First-principles data

Within r²SCAN+SOC, RaMn2P2 in I4/mmm is found to have a magnetic anisotropy energy density of 0.44 MJ/m³ and a magnetic anisotropy energy (MAE) of 0.15 meV per magnetic atom.
Within r²SCAN+rVV10, Cs₂Ca₃Br₈ in C2/m is found to have a nearest-neighbour bond length d(Ca–Br) of 2.86 Å and a nearest-neighbour bond length d(Cs–Br) of 3.52 Å.
BaIrSnGe2 in I4mm was studied in r²SCAN, where its ρ × λ (worst axis) equals 24.8 ×10⁻¹⁶ Ω m².
Ca₂AuZn₂P₃ in P6₃/mmc was studied in r²SCAN, where its CIE 1976 lightness equals 69, its a* equals -2, its b* coordinate in CIELAB colour space equals -4 and its CIELAB chroma C* equals 4.
Within r²SCAN, Sr₂NiRhIn₄ in Amm2 is found to have an elastic stiffness constant C44 of 29.0 GPa, an elastic stiffness constant C55 of 29.2 GPa and an elastic stiffness constant C66 of 52.4 GPa.
Within r²SCAN, ScRhSb in F-43m is found to have a CIE 1976 lightness of 68, an a* of 0.00, a b* coordinate in CIELAB colour space of -9 and a CIELAB chroma C* of 9.
Ba₂YPd₄Sn₃ in P4̄m2 was studied in r²SCAN, where its Vzz at the Ba nucleus equals 3.87 ×10²¹ V/m², its EFG asymmetry (Ba) equals 0.65, its absolute value of the nuclear quadrupole coupling constant of barium equals 22.1 MHz, its frequency of the uppermost Ba NQR line equals 11.8 MHz, its Vzz at the Y nucleus equals 10.3 ×10²¹ V/m² and its EFG asymmetry (Y) equals 0.00.
ThVB₄ in Cmmm was studied in r²SCAN, where its solar-weighted absorptance of an optically thick sample equals 52 %, its luminous transmittance T_lum for a 10 nm thin film equals 27 %, its bandwidth of hyperbolic dispersion equals 0.00 eV and its avg. Im ε_inter for λ from 800 to 2500 nm equals 28.
Within r²SCAN, LaScZn₂Ga₂ in P3̄m1 is found to have a reflectance at a wavelength of 450 nm of 46 %, a reflectance at a wavelength of 550 nm of 53 %, a reflectance at a wavelength of 633 nm of 50 % and a reflectance at a wavelength of 650 nm of 49 %.
Within r²SCAN, PrCoGe₂ in Cmcm (remark: 4f moments left out) is found to have a normalized volume derivative of the magnetic moment, (V/M)(dM/dV) of 11.1 and a K of 92.0 GPa.
CsHgBr in Fmmm was studied in r²SCAN+SOC, where its valence-band spin splitting Δv equals 0.00 meV, its coefficient α of the SOC-induced valence-band spin splitting equals 0.00 eV Å, its spin splitting ΔCB equals 0.00 meV and its k-linear conduction-band spin-splitting coefficient equals 0.00 eV Å.
Mg₂In in Immm was studied in r²SCAN (remark: metallic, and in good metals electrons carry most of the heat), where its electronic thermal conductivity at 300 K from the Wiedemann–Franz law (PBEsol) equals 130 W/m·K, its ratio of bulk modulus to shear modulus equals 2.39, its longitudinal wave velocity equals 4.21 km/s, its shear-wave speed cs equals 2.18 km/s, its average elastic wave velocity vm equals 2.44 km/s, its θD equals 257 K and its κ_min equals 0.60 W/m·K.